Formula & Symmetry & Case & Functional & Calculated E_g [eV] & lab value \\
\hline
ordered CdSe0.125Te0.875 & P-42m & - & HISS & 1.90 & - \\
WAuSe4 & P2/m & - & rVV10+SOC & 0.00 & - \\
KPN2 & Fd-3m & - & BLYP & 2.53 & - \\
LiHgBiF6 & P3 & uniaxial [0001] strain of +1% & HISS & 5.49 & - \\
wurtzite BeO & P63mc & +1% biaxial strain in the (10-10) plane & WC & 7.22 & unstrained BeO (P63mc): band gap = 10.6 eV \\
KAgPbF6 & P312 & - & DD-r²SCANH+SOC & 5.98 & - \\
Ni2STe & P-4m2 & on the lattice of Cu2STe & PBEsol+DMFT & 0.00 & - \\
Al5PAs3Sb & R3m & - & HSE & 1.03 & - \\
Ru2RhAl3 & P4/mmm & - & MS-PBEl & 0.00 & - \\
BaNiZnF6 & P312 & - & TASK & 3.12 & - \\
Al3P2As & I-4m2 & +1% (001) biaxial strain & HLE16 & 2.68 & - \\
KCuH2 & C2/m & +2% uniaxial strain along [001] & HSE & 2.25 & - \\